First-principles data

monoclinic ZrO2 (P21/c), Ga on Zr's site next to Ta on Zr's site, charge +1, spin 1/2, about C1 symmetry, nucleus: Zr with 7 O at 2.04 to 2.27 Å, 2.27 Å from the atom with the most spin by PBEsol on HSE06 geometries (remark: a lower, rearranged state exists; the isotropic part lacks core polarization) => axial ⁹¹Zr hyperfine coupling b (A∥ = a + 2b) 0.44 MHz